First-principles data

Crystal & Method & Remark & Migration energy of the substitutional tungsten–iridium vacancy complex along [1$\bar{1}$0] [eV] & Migration energy of the substitutional tungsten–iridium vacancy complex along [11$\bar{2}$] [eV] \\
\hline
W diffusion along the Σ3 (111)[1-10] symmetric tilt grain boundary in fcc Ir & r²SCAN & this method missed its lab check & 2.95 & 2.95 \\